With HSE06-D3//r2SCAN+rVV10, we obtain for HfCp2Me2 adsorbed on amorphous Si2N2O with 1.7 NH2, 3.4 OH and 3.4 NH per nm² (intact molecule, surface coverage 0.85 nm^-2) (remark: not checked against measurements; one small patch, and a learned potential made the glass; the surface is metastable, as it has a lower form) an E_ads (negative for stable adsorption) of -1.03 eV.
With PBE0-D3(BJ)//ωB97X-D3(BJ), we obtain for the gas-phase dissociative electron attachment e⁻ + EtCHO → CH3CHCHO + H⁻ (parent molecule: propanal) (remark: not checked against measurements) a thermochemical reaction threshold ΔE(0 K) of 3.02 eV.
Calculations on vacancy-assisted Si migration in Nb (Im-3m) (substituting for Nb, as a complex with a vacant Nb site) with RPBE on r2SCAN geometries (remark: the same calculation in r2SCAN missed its lab check on differences between solutes) yield an activation energy of diffusion with equilibrium vacancies of 3.00 eV and an activation energy for diffusion with a frozen-in vacancy concentration of 0.39 eV.
With DFT (LDA), we obtain for Hf0.5Zr0.5O2 (polar orthorhombic, No. 29) doped with Lu and Ta on 6.25% and 6.25% of the cation sites respectively (fully relaxed at zero stress, one Hf14Zr14Lu2Ta2O64 special quasirandom structure, uniform switching path that exchanges the polar and spacer layers) (remark: not checked against measurements; the band's highest image may be no saddle; another path to the same state is lower) a polarisation switching barrier of 136.1 meV per formula unit.
Calculations on interstitial Al in bixbyite In2O3 (Ia-3) with DFT (r2SCAN) yield a net atomic charge of Al from Bader analysis, defect charge state +3 of 2.55 e.
Calculations on the reaction NH2* → NH* + H* on Mo(110) precovered with 12.5 NH per nm² (1.12 nm² cell) with optB88-vdW//rev-vdW-DF2 (remark: not checked against measurements; the layer rearranges into a higher form than its reference, and a lower one may exist) yield a reaction energy relative to isolated adsorbed species, without coadsorbate interactions of -0.30 eV.
With LAK on r2SCAN geometries, we obtain for a Ga atom (bonded to 5 O; 3.14 Å from the defect) at interstitial H (charge -1; as H on metal; nearest metals Zn at 1.6 Å, Zn at 1.7 Å, Ga at 3.1 Å, In at 3.3 Å and In at 3.3 Å) in amorphous mixed oxide of indium, gallium and zinc in the atomic proportions 3:1:2 (remark: such values missed their lab check; a learned potential made the glass; usually not the lowest form at this charge) a C_Q (e²qQ/h) of ⁷¹Ga of -22.9 MHz.
With DFT (r2SCAN), we obtain for monoclinic ZrO2, space group P21/c, doped with lutetium (6.25% of cation sites) and containing 1.56% compensating oxygen vacancies (epitaxially strained to the (111) plane of the polar phase at +2% biaxial strain, in its own lowest-energy orientation, single Zr30Lu2O63 SQS) (remark: not checked against measurements) a shortest pseudocubic lattice parameter of 5.003 angstrom, an intermediate-length cell edge in the pseudocubic setting of 5.165 angstrom and a pseudocubic long-axis length of 5.355 angstrom.
Calculations on SrAg5 intermetallic (P6/mmm) with TASK (remark: not checked against measurements) yield a Sharvin conductance per unit area through the (0001) plane of 0.776 ×10¹⁵ S/m², a Sharvin conductance per unit area through the (10-10) plane of 0.491 ×10¹⁵ S/m², a Sharvin conductance per unit area through the (11-20) plane of 0.499 ×10¹⁵ S/m², a Sharvin conductance per unit area through the (10-11) plane of 0.680 ×10¹⁵ S/m² and an orientation-averaged ballistic conductance per unit area of 0.606 ×10¹⁵ S/m².
With optB88-vdW//rev-vdW-DF2, we obtain for Ru2P (Pnma) (remark: not checked against measurements; has imaginary modes) a harmonic formation enthalpy at 298 K relative to solid Ru and black P of -0.332 eV per atom.
Calculations on decomposition of adsorbed CH3CH to adsorbed CH3 and adsorbed CH on the Ru(0001) surface with optB88-vdW//rev-vdW-DF2 (remark: the same calculation in rev-vdW-DF2 missed its lab check) yield a forward barrier E_a,fwd, referenced to the adsorbed reactant of 0.92 eV.
Calculations on yttrium ruthenium phosphide (YRu2P2) (I4/mmm) (r²SCAN geometry) with hybrid DFT (HSE06) yield a mean Fermi velocity v_F of 7.31 ×10⁵ m/s.
Calculations on the gas-phase dissociation SiH3(NEt2) → SiH2(NEt2) + H with r2SCAN-D4//ωB97X-D3(BJ) (remark: not checked against measurements) yield a bond dissociation energy (BDE) at 0 K of 3.55 eV.
Calculations on an ordered monolayer of the silanetriol C11H26O3Si (O-H* + R-Si(OH)3 → O-Si(OH)2R* + H2O, R = undecyl) on β-Si3N4(0001) with OH at 6.0 × 10¹⁴ cm⁻² and NH at 6.0 × 10¹⁴ cm⁻² with r2SCAN+rVV10 on rev-vdW-DF2 geometries (remark: this kind of calculation missed its lab check; the silanes aren't cross-linked) yield a grafting density that minimizes the energy per molecule (candidates 2 and 4) of 2.00 molecules/nm².
Calculations on copper atom replacing aluminum at the Σ3 [1-10](112) symmetric tilt grain boundary in RhAl of CsCl type (most stable site, solute coverage of 1 atom per 0.87 nm²) with DFT (r2SCAN) yield a minimum Cu-Al distance from the solute of 2.45 angstrom, a minimum Cu-Rh distance from the solute of 2.60 angstrom, a Bader charge of solute Cu of -0.08 e and a Voronoi polyhedral volume of the Cu solute atom of 13.8 Å^3.
Calculations on monoclinic Hf0.5Zr0.5O2, space group P21/c, doped with calcium (3.12% of cation sites) and containing 1.56% compensating oxygen vacancies (epitaxially strained to the (001) plane of the polar phase at +1% biaxial strain, in its own lowest-energy orientation, single Zr16Hf15CaO63 SQS) with DFT (LDA) (remark: not checked against measurements) yield an energy difference from the polar Pca2_1 film, E − E_film(Pca2_1) of -37.9 meV per formula unit.
With HISS, we obtain for a Pt_Ga center in wurtzite GaN (spin magnetic moments of 1 and 2 μB in charge states +2 and +1, respectively) (remark: such values missed their lab check) an emission bandwidth at 0 K for electron capture by a center of charge +2 of 0.40 eV.
Calculations on a single gas-phase pair of neutral Ca and Tc atoms (head-on approach along the lowest potential curve found, at the stated c.m. energy) with scalar-relativistic PBE0 (remark: not checked against measurements) yield a minimum internuclear distance at a collision energy of 1000 eV of 0.573 angstrom and a minimum internuclear distance at a collision energy of 3000 eV of 0.3928 angstrom.
With r2SCAN+rVV10, we obtain for the band of the antisymmetric deformation of CH3 bonded to Al and Si (mixed with the antisymmetric deformation of CH3 bonded to Si; 2 modes per cell) at the reacting site after the step SiMe3(NMe2) → SiMe3* + NMe2* on bare AlN(10-10) (cell covering 0.9 square nanometres) (remark: the product may have lower forms) a harmonic vibrational frequency (intensity-weighted average) of 1458 cm-1 and a harmonic frequency with H replaced by D of 1058 cm-1.
With rev-vdW-DF2, we obtain for SiH2Cl adsorbed on Co/Si-terminated CoSi2(110) a d(Si_ads–Co_surf), shortest of 2.29 angstrom, a minimum Si-Si bond length between adsorbate and surface of 2.34 angstrom, a d(H_ads–Co_surf), shortest of 1.59 angstrom, a length of the longest Si-H bond within the adsorbed species of 1.69 angstrom and a Si–Cl bond length in the adsorbate of 2.08 angstrom.
With hybrid DFT (HSE06), we obtain for the indium vacancy after H addition in the near-interface region of Al2O3 (amorphous) on In2O3(001) (bixbyite) (3.7 Å inside the bixbyite In2O3 layer, measured from interface 1) (remark: one site in one model; this method missed its lab check) a 17O isotropic hyperfine interaction at the main spin-bearing atom, charge state +1 of -52.1 MHz.
With hybrid DFT (HSE06), we obtain for interstitial H near the a-SiO2/a-InGaZnO4 interface (host a-InGaZnO4, depth from interface 2: 1.9 Å, bonded neighbors: 1 O at q = +1, 1 Zn at q = -1) (remark: one site in one model; one charge is only metastable; the H stays a proton, with its electrons on the stack's own atoms; this method missed its lab check) an E(+1/0) − E_V, with E_V of amorphous InGaZnO4 of 4.10 eV, a (+1/0) charge transition level below the CBM of amorphous InGaZnO4 of -1.48 eV, an E(+1/0) − E_V, with E_V of amorphous SiO2 of 5.26 eV and a (+1/0) charge transition level below the CBM of amorphous SiO2 of 2.21 eV.
With r2SCAN + spin-orbit coupling, we obtain for LaPd2Ga intermetallic (Pnma) (r2SCAN-relaxed structure, c < b < a) a mean Fermi velocity v_F of 3.66 ×10⁵ m/s.
With hybrid DFT (HSE06), we obtain for a Ta_i center in ordered Sc0.125Al0.875N (Cm) (ordered alloy, chemical potentials referenced to the elemental phases) (remark: a lower state may be missing; a hybrid suits this metal reservoir poorly; not checked against measurements) a formation energy ΔE_f with the Fermi level at the center of the bandgap of 7.21 eV, an energetically most favorable charge state, Fermi level halfway between VBM and CBM of 3 e, an E_form at the VBM (q = +4) of -2.71 eV, an E_form at the VBM (q = +3) of -0.86 eV, an E_form at the VBM (q = +2) of 1.97 eV and an E_form at the VBM (q = +1) of 5.42 eV.
Calculations on the reaction MoCl5 → MoCl4* + Cl* on unpassivated (010)-oriented NiSi (Pnma axes, with b the smallest lattice constant) (1.13 nm² supercell, gas pressure 10 Pa) with transition-state theory on r2SCAN+rVV10 (remark: this method missed its lab check on sticking probabilities; an upper limit; no saddle was found; the slab has a lower form) yield a log10 of the net turnover frequency in s⁻¹ at 150 °C, neglecting competing reactions of 4.2, a log10 of the net turnover frequency in s⁻¹ at 250 °C, neglecting competing reactions of 4.1, a log10 of the net turnover frequency in s⁻¹ at 350 °C, neglecting competing reactions of 4.1 and a log10 of the net turnover frequency in s⁻¹ at 450 °C, neglecting competing reactions of 4.1.
Calculations on W substituting for one Rh atom in the outermost plane of stepped Rh(211) with rev-vdW-DF2 (remark: this method missed its lab check on pure metals) yield a substitution energy of W for Rh relative to bulk W and bulk Rh of -0.07 eV and an E_segr from a like site at 4.5 Å depth to this site (negative if exothermic) of 0.85 eV.
With hybrid DFT (HSE06), we obtain for a Ge dangling bond back-bonded to three Ge atoms near the HfO2/Ge(001) interface (distance from interface 2 0.6 Å, within Ge, underside (001) face adjoining HfO2) (remark: one site in one model; one charge is only metastable; this method failed its lab check on Si and SiC) a trap energy E_T − E_V for the +1/0 transition, referenced to the Ge valence band of -0.29 eV and a trap energy E_T − E_V for the 0/-1 transition, referenced to the Ge valence band of -0.04 eV.
Calculations on H_i in amorphous InGaZnO4 generated with a cooling rate of 3 K/ps (mean over O sites whose first shell is 2 In + 2 Zn) with DFT (r2SCAN) (remark: a learned potential made the glass; not checked against measurements) yield an energy relative to the average O site, charge +1 of -0.05 eV.
With r2SCAN+rVV10, we obtain for a shorted SrRuO3(001)/PbTiO3(001)/SrRuO3(001) MFM stack (tetragonal P4mm ferroelectric, SrO electrode termination) (9 cation planes thick, ending in TiO2, cubic perovskite SrRuO3 strained to fit the film, abrupt single-domain model, polarity named as it started) (remark: not checked against measurements; the film is so thin that its interfaces distort its middle; the film lost most of its polarization as it relaxed; sensitive to spin) an out-of-plane electric field E_z inside the film (negative if antiparallel to P) of -0.2 MV/cm.
Calculations on the etch step (*Si)CF3 → *SiF + CF2(g) (CF2 leaving; once the site has reacted with 2 F2; C in place of the reacting Si atom) on F-Si(100) surface (2×1, 1 F on each dimer atom) (computational cell spanning 1.18 nm² in the surface plane) with r2SCAN+rVV10 (remark: its k-points omit Γ, so the gap may be too wide) yield a theoretical E_g of the thin slab before reaction, surface states included of 1.60 eV.
With RPA on r2SCAN's orbitals, we obtain for Cu_i in amorphous Ta3N5 (total charge +1, sample mean over the set of cells) (remark: not checked against measurements; a learned potential made the glass; a lower path may be missing; from 1 of 2 cells) a ΔE_m relative to r2SCAN for migration 10 Å from the lowest site of 0.01 eV.
With DFT (r2SCAN), we obtain for an O atom (bonded to 4 Ga; 3.18 Å from the defect) at an O vacancy (charge +2; the missing O was bonded to 2 Ga; nearest metals Ga at 2.4 Å, Ga at 2.7 Å, Ga at 3.0 Å, Ga at 3.3 Å and Ga at 3.5 Å) in am-Ga2O3 (remark: such values missed their lab check; a learned potential made the glass) a NQCC C_Q for ¹⁷O of -3.36 MHz and a quadrupolar asymmetry parameter η_Q of 0.82.